DFT results

With WC, we obtain for the (110) surface plane of TiNbRu2 in #225 (8.7 Å film) a computed band gap of 0.00 eV.
Calculations on AlB3Sb2As2 in #35 with PBE yield a computed band gap of 0.00 eV.
Calculations on the (010) surface of CaC2-II in C2/c (8.2 Å film) with GLLB-SC yield a computed band gap of 4.28 eV.
Calculations on the (001) surface plane of scheelite-type barium tungstate (6.5 Å film) with HSE06@PBE yield a computed band gap of 6.38 eV.
With PBEsol, we obtain for HfSnO4 in #115 a computed band gap of 1.86 eV.
With r2SCAN, we obtain for V3MoO6 in #146 (remark: doubtful) a computed band gap of 0.00 eV.
With HSE06, we obtain for CdZnTeSe in #160 a computed band gap of 1.09 eV.
When AgAlO2 (orthorhombic β, Pna21) is measured, the band gap is 2.95 eV. With HSEsol, we obtain for silver aluminate in #194 a computed band gap of 2.94 eV.
With HSE06, we obtain for HfC in P63mc a computed band gap of 0.00 eV.
Experiment gives GeBiSbTe4 (trigonal, R-3m) a band gap of 0.2 eV. Calculations on GeBiSbTe4 in #160 with B3LYP (remark: doubtful: the step to a band edge, which was taken from another method's bands, may not hold here) yield a computed band gap of 0.62 eV.
Calculations on a (001) slab of mercury (about 8 Å thick, with Li for the outermost Hg) with WC yield a computed band gap of 0.00 eV.
With PBEsol, we obtain for the (100) surface plane of K2Au3 in #71 (9.7 Å film) a computed band gap of 0.00 eV.
As measured, Pb0.8Sn0.2Te (alloy, Fm-3m) has a band gap of 0.21 eV (300 K, p-type, electrolyte contact, near-surface region, capacitance-voltage extrapolation). Calculations on the (11-20) surface plane of Pb4SnTe5 in #166 (9.1 Å film) with r2SCAN yield a computed band gap of 1.03 eV.
With HSE06@PBE, we obtain for Cd5Se4S in F222 a computed band gap of 1.33 eV.
Calculations on a sheet of Mo2S2SeTe in Pm (2 layers) with r²SCAN+rVV10 yield a computed band gap of 0.83 eV.
With PBE, we obtain for a (100) slab of Ni2GeSi (about 9 Å thick, with Sn for the outermost Ge) a computed band gap of 0.00 eV.